DFT results

Calculations on CoGa3 [P4_2/mnm, tetragonal] (r2SCAN structure) with HSE06 + Boltzmann transport with a constant relaxation time (remark: the same calculation in r2SCAN missed its lab check on Hall coefficients for a constant mean free path; the mean Hall coefficient's sign depends on the scattering that is assumed) yield an ordinary R_H at 295 K (H ∥ a, low-field limit, negative if electron-like) of 3.24 ×10⁻¹⁰ m³/C, an ordinary Hall resistivity per unit field ρ_H/B at 295 K for weak B along c (negative for electron-like conduction) of -9.46 ×10⁻¹⁰ m³/C and an ordinary Hall coefficient R_0 in the weak-field limit at 295 K, averaged over directions (negative for electron-like carriers) of -0.993 ×10⁻¹⁰ m³/C.
With r²SCAN-D4//ωB97X-D3(BJ), we obtain for the gas-phase ion-pair formation e⁻ + WOF4(NHMe2) → WOF4⁻ + HNMe2⁺ + e⁻ (remark: not checked against measurements) a thermochemical threshold at 0 K of 7.09 eV.
With r²SCAN+rVV10, we obtain for the β-Si3N4(0001) surface bearing 6.0 NH2 and 6.0 NH per nm², with adsorbed GeCl4 (coverage 0.67 per nm², intact) (remark: a bond of the surface opens) an adsorbate charge state from Bader charge analysis (net charge, electron gain negative) of -0.35 e and an E_vac(after adsorption) − E_vac(before adsorption) of 1.85 eV.
With DFT (r2SCAN), we obtain for the I1 stacking fault on (0001) in AlN [P63mc] (under 3% compressive strain along the plane's normal, counting the work against that constant stress) a dilatation normal to the fault plane of 0.061 Å and a change in electron potential energy across the fault in the direction of the cation face of -0.409 eV.
With transition-state theory on r²SCAN+rVV10, we obtain for MoCl5 adsorbed on a full inhibitor layer of trichloro(propyl)silane (bound by Si(nPr)Cl3 → SiC3H7* + 3 Cl*; 1.3 per nm²), less one molecule per cell, on bare W(110) (1.48 nm² cell, gas at 10 Pa) (remark: not checked against measurements; the inhibitors move aside, over an unknown barrier; with estimated vibrations) a log10 θ_mol,eq (fractional, non-reactive) at 400 °C of 0.0.
With DFT (r2SCAN), we obtain for an O atom (bonded to 1 In, 1 Ga and 1 Zn; 3.07 Å from the defect) at interstitial H (charge -1; as H on metal; nearest metals Zn at 1.6 Å, Zn at 1.8 Å, In at 2.7 Å, Zn at 3.2 Å and Zn at 3.6 Å) in amorphous InGaZnO4 (cooled at 270 K/ps) (remark: such values missed their lab check; a learned potential made the glass; the structure isn't a minimum in HSE06; usually not the lowest form at this charge) a ¹⁷O quadrupole coupling C_Q (eQV_zz/h) of 4.31 MHz and a quadrupolar asymmetry of 0.80.
Calculations on an F atom (bonded to B, and to Ru of the surface; one of 2 alike) of intact adsorbed BF3 on bare RuAl(110) (coverage 1.00 per nm²) with RPBE ΔSCF on r²SCAN+rVV10 geometries (remark: not checked against measurements) yield a F 1s binding energy shift relative to F bonded to B in gas-phase BF3 (work function of the adsorbate-free surface added) of -4.33 eV.
Calculations on the reaction Si(nBu)(OH)3 → C4H11O3Si* + H* (by C-H scission; Si(nBu)(OH)3 = butyltrihydroxysilane) on bare Cu(111) (0.88 nm² cell) with optB88-vdW//r²SCAN+rVV10 (remark: not checked against measurements) yield a reaction energy from the separated reactants to the adsorbed products, with the surface annealed of 0.07 eV.
With rev-vdW-DF2, we obtain for an ordered monolayer of the thiol C8H18S (R-SH → RS* + H*, R = octyl, H* on a surface anion) on clean anatase TiO2(101) surface (2.58 molecules per nm², 1 per cell) (remark: not checked against measurements; protons moved, so the layer isn't quite the equation's product) a reaction energy per molecule relative to the uncoated surface and gas-phase molecules (negative = favorable) of -1.38 eV and a monolayer formation energy per unit area from the uncoated surface and the gas (negative if favourable) of -3.6 eV/nm².
With hybrid DFT (HSE06), we obtain for a vacancy of Se beside a vacancy of Se in the same plane in free-standing monolayer InSe (remark: not checked against measurements) an association energy for neutral defects (> 0 is attractive) of 0.08 eV.
Calculations on the bound vacancy–oxygen pair in Ir [Fm-3m, cubic] (O next to 3 Ir) with r²SCAN+rVV10 on rescaled r²SCAN geometries (remark: not checked against measurements) yield a binding energy E_b between the vacancy and the O interstitial (zero-point vibrations omitted, positive if binding is favourable) of 2.11 eV and a trapping energy of interstitial oxygen at the vacancy (positive if trapping is favourable, including r2SCAN zero-point energy) of 2.14 eV.
Calculations on CH3CHO(ads) → CH3CO(ads) + H(ads) on NiSi(111) with mixed Ni/Si termination with harmonic transition-state theory on optB88-vdW//rev-vdW-DF2 (remark: the same calculation in rev-vdW-DF2 missed its lab check on barriers) yield a log10 of the forward rate coefficient in s⁻¹ at 200 °C of 6.0, a log10 of the forward rate coefficient in s⁻¹ at 300 °C of 7.2, a log10 of the forward rate coefficient in s⁻¹ at 400 °C of 8.1, a log10 of the reverse rate constant in s⁻¹ at 300 °C, per site at unit coverages of 5.5 and a common logarithm of the reaction probability per molecule striking the surface from the gas at 300 °C of 0.0.